Simulation summary

According to ωB97X-D3(BJ), the transition state of the gas-phase ligand exchange Ti(N(CH3)2)4 + BCl3 → Ti(N(CH3)2)3Cl + BCl2N(CH3)2 (singlet reaction channel) has a breaking Ti–N bond length of 2.62 Å, a Mayer bond index of the breaking Ti···N bond of 0.12, a breaking B–Cl bond length of 2.35 Å, a Mayer bond index of the breaking B···Cl bond of 0.38, a d(Ti–Cl) of the forming bond of 2.37 Å and a Mayer bond index for the forming Ti-Cl bond of 0.82.
At the B3LYP-D4/C-PCM level, the fourth transition state in the aqueous cleavage of the Ti-N bond of Ti(NH2)3-NHTi(NH2)3 (a cluster model of a nitrogen-rich nitride of Ti) by H2O2 (keeping its O-O bond) (3 further explicit waters, etchant at 1 mol/L, a path on which the metal first binds the new group; at this point: Ti-N breaks) shows a Ti–N distance to the leaving group of 3.451 Å and a magnitude of the unstable-mode frequency of 34 cm⁻¹.